DFT results

Task: estimate the PBEsol result for a single Ta adatom at a type-A step edge (square microfacet) of Ti(0001) (remark: the adatom is metastable, as it's lower once it enters or rearranges the surface).
Answer: shortest distance to an Ti atom at the bottom of the step 2.58 Å and magnitude of the Hirshfeld-partitioned spin moment at the step foot 0.00 μB